1. alpha-Mg3Sb2, (11-20) plane strained biaxially by +1%, remaining dimensions unchanged: PBEsol lowest zone-center optical phonon frequency (negative if imaginary) 72.96 1/cm
2. geikielite (MgTiO3) in R-3: PBE lowest zone-center optical phonon frequency (negative if imaginary) 215.6 1/cm, mean high-frequency relative permittivity 4.701, n_avg (long-wavelength limit, mean over directions) 2.168, refractive index difference n_e − n_o -0.305; vs measured: refractive index = 2.19 (geikielite (hexagonal), mean index)